Calculated properties

We ran ωB97X-D3(BJ) on gaseous PCl2(hmds)⁺ (doublet, cation of: (bis(trimethylsilyl)amino)dichlorophosphine) and found that its shortest P–Cl bond length (central atom to ligand) is 1.973 Å, its longest P–Cl distance from the central atom to a ligand is 1.988 Å, its P-N internuclear distance is 1.579 Å, its angle between two P–Cl bonds is 106 °, its minimum bond angle θ(Cl–P–N) is 114 ° and its widest Cl–P–N angle is 115 °.